DFT results

Within r2SCAN meta-GGA, Pt3Bi2Se2 (space group I2_13, No. 199) is found to have a density of 12.09 g/cm³, an energy above competing phases of 22 meV/atom, a cohesive energy of 4.15 eV/atom and a states at Fermi level of 0.22 per eV per atom. Within r2SCAN+U, CrV3O8 (space group C2/m, No. 12) is found to have a density of 4.70 g/cm³, an energy above competing phases of 35 meV/atom and a states at Fermi level of 0.17 per eV per atom.